{"compound": "otherwise H-covered Si(111)", "system": "reaction SiHCl3(g) → SiHCl2* + Cl* (dissociative adsorption) at two neighbouring top atoms (bare Si and bare Si), 1.15 nm² cell", "method": "r2SCAN+rVV10", "length of the new Si-Si bond in the product [Å]": 2.35, "length of the new Cl-Si bond in the product [Å]": 2.09}